Computed values

We ran r²SCAN+SOC on Ga2AlPTe3 (Cm) and found that its volume is 28 Å³/atom.